Formula, Case, Method, Average phonon broadening relative to mode frequency at room temperature from the BTE with the HSE06 hybrid functional [%]
trigonal iron phosphate, temperature: 300, Boltzmann equation in the hybrid HSE06, 8.06